formula & symmetry & case & theory & remark & result \\
\hline
body-centered tetragonal In & - & - & HSE06 & not checked against measurements & ballistic conductance per unit area across the (001) plane 1.08 ×10¹⁵ S/m²; ballistic conductance per unit area across the (100) plane 0.977 ×10¹⁵ S/m²; ballistic conductance per unit area across the (110) plane 1.04 ×10¹⁵ S/m²; ballistic conductance per unit area across the (101) plane 1.02 ×10¹⁵ S/m²; ballistic conductance per unit area across the (111) plane 1.03 ×10¹⁵ S/m²; ballistic conductance per area, mean over all planes 1.02 ×10¹⁵ S/m² \\
K2Ni12As7 & P-6 & r2SCAN structure & r2SCAN & - & ballistic conductance per unit area across the (0001) plane 0.564 ×10¹⁵ S/m²; ballistic conductance per unit area across the (10-10) plane 0.241 ×10¹⁵ S/m²; ballistic conductance per unit area across the (11-20) plane 0.240 ×10¹⁵ S/m²; ballistic conductance per unit area across the (10-11) plane 0.520 ×10¹⁵ S/m² \\
YMoC2 & Pnma, #62 & relaxed using the r2SCAN functional, b the shortest axis and c the longest & HSE06 & - & ballistic conductance per unit area across the (001) plane 0.333 ×10¹⁵ S/m²; ballistic conductance per unit area across the (100) plane 0.275 ×10¹⁵ S/m²; ballistic conductance per unit area across the (010) plane 0.392 ×10¹⁵ S/m²; ballistic conductance per unit area across the (110) plane 0.371 ×10¹⁵ S/m²; ballistic conductance per unit area across the (101) plane 0.301 ×10¹⁵ S/m²; ballistic conductance per unit area across the (011) plane 0.384 ×10¹⁵ S/m² \\
B2 TiRu & - & after r2SCAN structural relaxation & r2SCAN & - & ballistic conductance per unit area across the (001) plane 0.457 ×10¹⁵ S/m²; ballistic conductance per unit area across the (110) plane 0.451 ×10¹⁵ S/m²; ballistic conductance per unit area across the (111) plane 0.455 ×10¹⁵ S/m² \\